First-principles data

Task: estimate the r2SCAN result for a Ga atom (with a share of the trapped electrons; neighbours O at 1.84, 1.91 and 1.95 Å; nearest metal Ga at 2.39 Å; 2.47 Å from the defect) at interstitial H (charge -1; as a hydroxyl; nearest metals Ga at 2.3 Å, Ga at 2.5 Å, Ga at 2.6 Å, Zn at 2.7 Å and Ga at 2.9 Å) in amorphous Ga-Zn-O with Ga:Zn = 5:1 (remark: not checked against measurements; a learned potential made the glass; metals trap two of the electrons; without the cell's charged background, about 0.2 eV higher per unit of positive charge; with the core hole its sign may differ).
Answer: initial-state Ga 1s binding-energy shift (relative to its element's mean in the defect-free film) -0.06 eV and initial-state Ga 1s binding-energy shift (relative to the same atom without the defect) -0.14 eV